With DFT-HSE06, we obtain for the La–Sc complex (La_Hf–Sc_Hf) in monoclinic HfO₂ [P2₁/c] (q = -1, S = 1/2, approximately C1 symmetry) (remark: this charge is never the stable one) a combined contribution of all hafnium atoms to the net spin magnetisation of -0.02 electrons, a combined contribution of all lanthanum atoms to the net spin magnetisation of 0.02 electrons, a combined contribution of all oxygen atoms to the net spin magnetisation of 1.01 electrons and a combined contribution of all scandium atoms to the net spin magnetisation of -0.01 electrons.